Computed values

Task: estimate the r2SCAN+U result for triclinic LiCrMo₂O₈ [No. 1].
Answer: formation energy -2.10 eV per atom